Calculated properties

compound	space group	system	functional	work function [eV]
La$_6$SbO$_{12}$(21$\bar{3}$1)	R$\bar{3}$	O-terminated, with O and 2 O beneath	r2SCAN	5.26
Ag$_2$NiCr$_3$Se$_8$(10$\bar{1}$1)	R$\bar{3}$m	Ag-terminated, with 3 Se beneath	r2SCAN	5.80
HfNi$_2$Pt(111)	P4/mmm	HfNi$_2$Pt-terminated, with HfNi$_2$Pt beneath	r2SCAN	4.82
In$_5$S$_7$(001)	C2/m	S-terminated, with In and S beneath	r2SCAN	5.14
GeNb3O6	P63/mcm	(0001) surface, ending in half a plane of Ge over 3 O	r2SCAN	4.78
Lu$_2$CoAl$_3$(10$\bar{1}$1)	P6$_3$/mmc	terminated by half a plane of Lu, with 2 Al beneath	r2SCAN	4.03
LiNiH3	Pm-3m	(100) surface, ending in LiH over NiH2	r2SCAN	2.74
FeCo$_3$Ga$_2$(0001)	P$\bar{3}$m1	Ga-terminated, with Co and Ga beneath	r2SCAN	4.79
YbMn$_4$Al$_8$(100)	I4/mmm	YbAl$_4$-terminated, with Al beneath	r2SCAN	4.22
YbNi4Au	F-43m	(100) surface, ending in half a plane of Au over 2 Ni	r2SCAN	4.65
Ir$_3$Si$_5$(010)	P2$_1$/c	terminated by half a plane of Ir$_2$Si$_2$, with Si, 2 Ir, Si, Si, 2 Si, 2 Ir, Si, Si, Ir, 2 Si, 2 Si, Ir, Si, Si, 2 Ir, 2 Si, Si, Si, 2 Ir, Si, Ir$_2$Si$_2$ and Si beneath	r2SCAN	4.64
Sc2Mg2CuAu2Zn	P-4m2	(001) surface, ending in AuZn over ScMg	r2SCAN	4.23